We ran r2SCAN+D3(BJ) on In5GaP6 in C222, #21 and found that its calculated band gap is 1.24 eV. We ran HSE06 on B2 VRu in Pm-3m (+2% biaxial strain in the (110) plane) and found that its calculated band gap is 0.00 eV. Experimentally, unstrained VRu (CsCl type, Pm-3m) has a band gap of 0 eV (a metal, no gap). We ran HSE06 on BeMg4Se3Te2 in Imm2, #44 and found that its calculated band gap is 2.80 eV. When Ru2IrNi2Al5 in P4mm (+3% uniaxial strain along [100]) is calculated with HSE06, the calculated band gap is 0.00 eV. We ran evGW0@r2SCAN on NaMgSb in P4/nmm, #129 and found that its calculated band gap is 1.98 eV. When MgSO4 in Cmcm (at 5 GPa) is calculated with HSE06, the calculated band gap is 8.14 eV. When h-BN (sheared by +1.2% between the [11-20] and [0001] axes) is calculated with QSGW (remark: doubtful: the step to a band edge, which was taken from another method's bands, may not hold here), the calculated band gap is 6.85 eV. Experimentally, unstrained BN (hexagonal, P63/mmc) has a band gap of 6.4 eV (approximate). We ran GW (G₀W₀@PBE) on TiGeO4 in I-4m2, #119 and found that its calculated band gap is 4.32 eV. When CuMgPtSb in F-43m, #216 is calculated with r2SCAN+SOC, the calculated band gap is 0.00 eV. We ran BEEF-vdW on KInSe in Cmcm, #63 and found that its calculated band gap is 0.00 eV. When NS in P21/c, #14 (P = 3 GPa) is calculated with M06-SX (remark: doubtful: a label or description may not fit the structure that was computed), the calculated band gap is 2.96 eV. When Ga6NP4As in P3m1, #156 is calculated with LC-ωPBE, the calculated band gap is 4.71 eV. When Mg2Zn2S3Se in P3m1, #156 (+1% strain applied along the [11-20] axis) is calculated with HSE12s, the calculated band gap is 3.04 eV. When Mg2GeO4 in Fd-3m, #227 (+3% strain applied along the [001] axis) is calculated with r2SCAN, the calculated band gap is 4.01 eV. Measurements on Mg2GeO4 (spinel, Fd-3m) find an optical gap of 5.1 eV (film, spectroscopic ellipsometry). We ran HSE12s on Zr2PdAl3 in R-3m, #166 and found that its calculated band gap is 0.00 eV. When Te2Se in R3m, #160 (-1% biaxial strain parallel to (0001)) is calculated with HSE06+D3(BJ), the calculated band gap is 0.82 eV.